Calculations on a surface Al atom (bonded to 3 N; 2.1 Å below the adsorbate-free surface's top heavy atom) beside reacted GaMe3 (split into C2H6Ga (on Al and F) and CH3 (on Al)) on AlN(0001), with three F for every four top Al atoms (coverage 1.00 per nm²) with HSE06 ΔSCF on r²SCAN+rVV10 geometries (remark: its lab check passed, but had no case like this; the slab has an unscreened polarization field; the slab's own field lowers the top's lines by roughly 0.55 eV against the substrate's; other products may be lower) yield a core-level Al 2p3/2 binding-energy shift (relative to the substrate's own line) of 0.70 eV.

Calculations on an Al atom (bonded to 3 I, and to 3 O of the surface) of intact adsorbed AlI3 on hydroxylated α-Al2O3(0001) slab carrying 15.3 bridging OH groups per square nanometer of surface (surface concentration Γ = 0.73 nm⁻²) with HSE06 ΔSCF on r²SCAN+rVV10 geometries (remark: its lab check passed, but had no case like this) yield a core-level Al 2p3/2 binding-energy shift (relative to the substrate's own line) of 1.38 eV.